Simulation summary

crystal & space group & theory & result \\
\hline
LaCu$_4$P$_2$ & R$\bar{3}$m & DFT (r2SCAN) & EFG V$_{zz}$ (La) -2.52 ×10²¹ V/m²; η$_Q$(La) 0.00; magnitude of the La quadrupole coupling constant 12.6 MHz; La NQR frequency ν$_{NQR}$ (highest line) 2.69 MHz; EFG V$_{zz}$ (P) 0.08 ×10²¹ V/m²; η$_Q$(P) 0.00 \\
Cs$_2$NaAsF$_6$ & Fm$\bar{3}$m & DFT (r2SCAN) & EFG V$_{zz}$ (Cs) 0.00 ×10²¹ V/m²; EFG V$_{zz}$ (Na) 0.00 ×10²¹ V/m²; EFG V$_{zz}$ (As) 0.00 ×10²¹ V/m²; EFG V$_{zz}$ (F) 8.27 ×10²¹ V/m²; η$_Q$(F) 0.00 \\